Simulation summary

r²SCAN predicts that an O atom (bonded to 2 In, 1 Ga and 1 Zn; 3.71 Å from the defect) at interstitial H (charge +1; as a hydroxyl; nearest metals Zn at 2.6 Å, In at 2.6 Å, In at 2.7 Å, Ga at 3.4 Å and Ga at 3.4 Å) in amorphous InGaZnO4 quenched at 270 K/ps (remark: such values missed their lab check; a learned potential made the glass) has a C_Q(¹⁷O) of 3.27 MHz and a η (EFG) of 0.33.